{"formula": "O vacancy with added H and OH near the interface of nitrided SiO2 on the polar faces of 4H-SiC", "case": "0.9 Å into the amorphous SiO₂ from interface 1, the Si face, (0001), of 4H-SiC against nitrided SiO₂", "xc": "HSE06", "remark": "one site in one model; a metastable level; a lower structure may be missing; its rebonding leaves an atom further out short of a bond; the defect moves or rebonds away from this site; this method missed its lab check", "transition level above valence band of 4H-SiC (+2/+1) [eV]": 2.46}